DFT results

When hcp Pt in #194 is calculated with LDA, the density of states within about 0.2 eV of the Fermi level is 1.852 states/eV per atom and the mean Fermi velocity is 3.841 10⁵ m/s.

We ran r2SCAN on CuRhScSi in #216 and found that its density of states within about 0.2 eV of the Fermi level is 0.495 states/eV per atom, its mean Fermi velocity is 4.582 10⁵ m/s, its Drude plasma energy (mean over directions) is 4.466 eV and its resistivity times mean free path, ρλ (mean over directions) is 11.85 10⁻¹⁶ Ω m².

We ran OFR2 on Sn2Ni3Cu3 in #69 and found that its density of states within about 0.2 eV of the Fermi level is 0.568 states/eV per atom.

When GeTe2 in #136 is calculated with r2SCAN, the density of states within about 0.2 eV of the Fermi level is 0.781 states/eV per atom.

When RhTi2 in #139 (-2% uniaxial strain along [001]) is calculated with mBEEF, the density of states within about 0.2 eV of the Fermi level is 0.433 states/eV per atom, the mean Fermi velocity is 4.187 10⁵ m/s, the energy relative to the unstrained cell is 4.702 meV/atom and the uniaxial stress, positive in tension is -4.280 GPa.

When AlHfZr6 in #187 is calculated with PBEsol, the density of states within about 0.2 eV of the Fermi level is 0.793 states/eV per atom, the shear modulus (Hill average) is 40.37 GPa, the Young's modulus (Hill average) is 106.9 GPa, the elastic constant C11 is 151.3 GPa, the elastic constant C12 is 76.73 GPa and the elastic constant C13 is 69.19 GPa.

We ran r2SCAN on BiNi6Sb in #65 and found that its density of states within about 0.2 eV of the Fermi level is 0.779 states/eV per atom.

When PbZn2YMg in #119 is calculated with WC, the density of states within about 0.2 eV of the Fermi level is 0.253 states/eV per atom.

We ran r2SCAN on SnIn2 in #12 (remark: doubtful) and found that its density of states within about 0.2 eV of the Fermi level is 0.444 states/eV per atom.

We ran r2SCAN+SOC on SnRhSr in #129 (remark: doubtful: the average over energy may be far from the value at the Fermi level itself, and can even change the other way) and found that its density of states within about 0.2 eV of the Fermi level is 0.775 states/eV per atom.

When ZnNi2Sb in Fm-3m (on the lattice of MgNi2Sb) is calculated with MS2, the density of states within about 0.2 eV of the Fermi level is 0.366 states/eV per atom, the mean Fermi velocity is 6.731 10⁵ m/s and the largest spin moment on one atom is 0.000 μB.

When MnLa2Ba in #160 is calculated with PBEsol, the density of states within about 0.2 eV of the Fermi level is 1.440 states/eV per atom, the mean Fermi velocity is 2.071 10⁵ m/s, the spin polarisation near the Fermi level is -36.77 % and the largest spin moment on one atom is 1.966 μB.

We ran r2SCAN on AlZnTi2 in #139 and found that its density of states within about 0.2 eV of the Fermi level is 0.885 states/eV per atom, its mean Fermi velocity is 3.354 10⁵ m/s, its Drude plasma energy (mean over directions) is 4.317 eV, its Drude plasma energy (in the basal plane) is 4.647 eV, its Drude plasma energy (along c) is 3.567 eV and its resistivity times mean free path, ρλ (mean over directions) is 9.809 10⁻¹⁶ Ω m².

When D019 Co3W (-1% uniaxial strain along [0001]) is calculated with WC, the density of states within about 0.2 eV of the Fermi level is 0.726 states/eV per atom, the spin polarisation near the Fermi level is -4.84 % and the largest spin moment on one atom is 0.344 μB.

We ran r2SCAN+D3(BJ)+SOC on Zr2Ti3VO2 in Imm2 (-3.6% uniaxial strain along [010]) and found that its density of states within about 0.2 eV of the Fermi level is 0.567 states/eV per atom, its energy relative to the unstrained cell is 14.87 meV/atom and its uniaxial stress, positive in tension is -9.377 GPa.

We ran r2SCAN on TiRhPdAg in Pmmm (on the lattice of ZrRhPdAg) and found that its density of states within about 0.2 eV of the Fermi level is 0.380 states/eV per atom and its mean Fermi velocity is 2.780 10⁵ m/s.

We ran AM05 on BaMgGa3 in I-4m2 and found that its density of states within about 0.2 eV of the Fermi level is 0.351 states/eV per atom.

When Al2W2Ti in #127 is calculated with mBEEF, the density of states within about 0.2 eV of the Fermi level is 0.351 states/eV per atom.

We ran PBEsol on W2V2CN3 in #25 and found that its density of states within about 0.2 eV of the Fermi level is 0.291 states/eV per atom, its shear modulus (Hill average) is 246.1 GPa, its Young's modulus (Hill average) is 603.8 GPa, its Poisson's ratio (Hill average) is 0.227, its longitudinal speed of sound in a polycrystal is 7.745 km/s and its transverse speed of sound in a polycrystal is 4.604 km/s.

When SnPd2Zr in #194 is calculated with r2SCAN, the density of states within about 0.2 eV of the Fermi level is 0.603 states/eV per atom.

We ran r2SCAN on AlIrTa in #74 and found that its density of states within about 0.2 eV of the Fermi level is 0.792 states/eV per atom.

When TaS2 in R-3m is calculated with r2SCAN+rVV10, the density of states within about 0.2 eV of the Fermi level is 0.511 states/eV per atom and the mean Fermi velocity is 5.224 10⁵ m/s.

When AgTi2 in #139 (+2% uniaxial strain along [100], other dimensions held) is calculated with PBEsol, the density of states within about 0.2 eV of the Fermi level is 0.708 states/eV per atom, the mean Fermi velocity is 3.247 10⁵ m/s, the energy relative to the unstrained cell is 3.624 meV/atom and the uniaxial stress, positive in tension is 3.710 GPa.

When ZrN in #160 is calculated with HSE06, the density of states within about 0.2 eV of the Fermi level is 0.067 states/eV per atom.

When ε1-Cu3Ge in Pmmn (+3% biaxial strain in the (010) plane) is calculated with LDA, the density of states within about 0.2 eV of the Fermi level is 0.283 states/eV per atom.

We ran LDA+SOC on RuSc2PbO6 in #146 and found that its density of states within about 0.2 eV of the Fermi level is 0.495 states/eV per atom, its largest spin moment on one atom is 1.346 μB and its largest orbital moment on one atom, in size is 0.090 μB.

We ran PBEsol on ReZrSi in #189 and found that its density of states within about 0.2 eV of the Fermi level is 0.290 states/eV per atom.

When MgRuIrGa in F-43m (on the lattice of MgRuIrSn) is calculated with TM, the density of states within about 0.2 eV of the Fermi level is 0.980 states/eV per atom and the mean Fermi velocity is 4.449 10⁵ m/s.

We ran HISS on ZnMgTi2Lu4N2 in #139 and found that its density of states within about 0.2 eV of the Fermi level is 0.663 states/eV per atom.

We ran vdW-DF-cx on Co3PtN in Pm-3m and found that its density of states within about 0.2 eV of the Fermi level is 1.095 states/eV per atom, its spin polarisation near the Fermi level is -64.45 % and its largest spin moment on one atom is 1.499 μB.

We ran OFR2 on Ta2Si in #140 and found that its density of states within about 0.2 eV of the Fermi level is 0.545 states/eV per atom.

We ran rVV10 on Al3GaN3As in #8 (at 8 GPa) and found that its density of states within about 0.2 eV of the Fermi level is 0.075 states/eV per atom.